Compound	Symmetry	System	Method	Remark	E_vac − EF [eV]
LaFe2Si	-	(11-20) film, about 8 Å thick (on the ordered crystal's own axes), with Os for the outermost Fe	DFT (r2SCAN)	doubtful	3.25
Zr3C	-	(11-20) thin film, thickness ≈ 8 Å	DFT (r2SCAN)	-	3.12
Ba5Sr2	-	(11-20) thin film, approx. thickness: 10 Å, orientation: {110} (parent cubic basis), substitution: Ca for outermost Ba	DFT-PBEsol	-	2.57
CrCo3	Pm-3m	(111) surface, 6.0 Å film	DFT-PBEsol	doubtful	5.18
orthorhombic TiGe(001) slab	Cmcm	slab thickness = 12.8 Å	GAM	-	3.73
Ru4CuAl5	-	(110) thin film, approx. thickness: 9 Å, orientation: {310} (parent cubic basis), substitution: Pt for outermost Ru	hybrid DFT (HSE06)	-	4.36
Sc3Pd2Zn	-	(110) film, about 9 Å thick, with Au for the outermost Pd	DFT (r2SCAN)	-	3.75
Ir2In3	-	(0001) thin film, about 11 Å thick, with cadmium in place of the outermost indium	v2-sregTM	-	3.92
L21 YCu2In(110) slab	-	slab thickness = 4.6 Å	DFT (LDA)	-	3.07
Sc2Sb	-	(101) thin film, about 7 Å thick, with copper in place of the outermost scandium	hybrid DFT (HSE06)	-	4.16
Sc3Rh	Pnma	(010) surface, 4.2 Å film	HSE12s	-	2.74
tetragonal BaMnFeAs2(100) slab	I-4m2	slab thickness = 5.9 Å	hybrid DFT (HSE06)	-	3.30